Al4 O8 Sn1 (C2/m, monoclinic) was studied in PBEsol, where its lowest ω_opt(Γ) (< 0 if imaginary) equals 140.0 1/cm. Within PET-OMat-S (machine-learned potential), Bi1 Hg3 (Fm3̄m, cubic) is found to have a lowest ω_opt(Γ) (< 0 if imaginary) of 25.30 1/cm. β-Ge3N4 (P63/m) was studied in PET-MAD-S 1.6 (machine-learned potential), where its lowest ω_opt(Γ) (< 0 if imaginary) equals 105.7 1/cm. ordered MgSe₀.₈Te₀.₂ (I4̄m2, tetragonal) was studied in PET-OMAD-S (machine-learned potential), where its lowest ω_opt(Γ) (< 0 if imaginary) equals 38.99 1/cm.